Within r2SCAN, Co2PdFe9 [P4/mmm, tetragonal] is found to have a net magnetic moment of 2.38 μB per atom.
Within LDA, Fe3Al4 [I4/mmm] is found to have a net magnetic moment of 0.48 μB per atom.